DFT results

NiUSe₃ (space group Pnma)
functional: r2SCAN meta-GGA
avg. Bader charge (Ni): 0.43 e
avg. Bader charge (U): 1.98 e
avg. Bader charge (Se): -0.80 e

BaZn2GaSi (space group I4mm)
functional: r2SCAN meta-GGA
avg. Bader charge (Ba): 1.20 e
avg. Bader charge (Zn): -0.02 e
avg. Bader charge (Ga): -0.39 e
avg. Bader charge (Si): -0.77 e

Hf₃Pd₂PtGa₃ (space group P6̄)
functional: r2SCAN meta-GGA
avg. Bader charge (Hf): 1.74 e
avg. Bader charge (Pd): -1.43 e
avg. Bader charge (Pt): -2.05 e
avg. Bader charge (Ga): -0.11 e

RbRuO₄ (space group I4₁/a)
functional: r2SCAN meta-GGA
avg. Bader charge (Rb): 0.91 e
avg. Bader charge (Ru): 2.29 e
avg. Bader charge (O): -0.80 e

Mg₅In₅Ga₂ (space group C2/m)
functional: r2SCAN meta-GGA
avg. Bader charge (Mg): 1.41 e
avg. Bader charge (In): -1.08 e
avg. Bader charge (Ga): -0.83 e

Rb₂MnGeBr₆ (space group Fm3̄m)
functional: r2SCAN+U+rVV10
avg. Bader charge (Rb): 0.88 e
avg. Bader charge (Mn): 1.35 e
avg. Bader charge (Ge): 1.04 e
avg. Bader charge (Br): -0.69 e

SrAg2Te2 (space group Pnma)
functional: r2SCAN+rVV10
avg. Bader charge (Ag): 0.07 e
avg. Bader charge (Sr): 1.51 e
avg. Bader charge (Te): -0.82 e

La₃RuTe (space group Pnma)
functional: r2SCAN+rVV10
avg. Bader charge (La): 1.11 e
avg. Bader charge (Ru): -1.92 e
avg. Bader charge (Te): -1.43 e

Sc₅ZrNi₆ (space group Cmmm)
functional: r2SCAN meta-GGA
avg. Bader charge (Sc): 1.49 e
avg. Bader charge (Zr): 1.39 e
avg. Bader charge (Ni): -1.48 e

Bi₂IrSe₄Cl (space group C2/m)
functional: r2SCAN+rVV10
avg. Bader charge (Bi): 1.19 e
avg. Bader charge (Ir): 0.28 e
avg. Bader charge (Se): -0.49 e
avg. Bader charge (Cl): -0.71 e

Cs₂In₇Bi (space group P4̄m2)
functional: r2SCAN meta-GGA
avg. Bader charge (Cs): 0.67 e
avg. Bader charge (In): -0.13 e
avg. Bader charge (Bi): -0.43 e

YbBi₂O₄I (space group P4/mmm)
functional: r2SCAN meta-GGA
avg. Bader charge (Yb): 2.20 e
avg. Bader charge (Bi): 1.83 e
avg. Bader charge (O): -1.30 e
avg. Bader charge (I): -0.65 e